{"compound": "6H-BaFeO3", "space_group": "P6_3/mmc, hexagonal", "system": "scandium dopant on a barium site (site 2 of 2), 1 in 6", "method": "DFT-HSE06", "net spin magnetization integrated over the cell [μ_B]": 19, "largest local spin magnetic moment μ_spin [μ_B]": 4.123}
{"compound": "Ta2V3Sn", "space_group": "P6_3/mmc, hexagonal", "system": "neutral antisite tantalum on the tin sublattice, 36-atom cell", "method": "DFT-r2SCAN", "mean outward NN displacement Δr around the defect [angstrom]": -0.051, "greatest distance moved by any host atom [angstrom]": 0.053}
{"compound": "Zr2PS2", "space_group": "R-3m, rhombohedral", "system": "two-dimensional (2D) nanosheet, 2 layers", "method": "HSE06+D3(BJ)", "D(E) averaged from about 0.2 eV below to about 0.2 eV above EF [states/eV per atom]": 0.310}
{"compound": "RuPdGeSi(100)", "space_group": "Pmn2_1, orthorhombic", "system": "9.4 Å film", "method": "BLYP", "remark": "doubtful: it includes the strain energy of another functional's geometry", "surface energy γ [J m⁻²]": 1.09}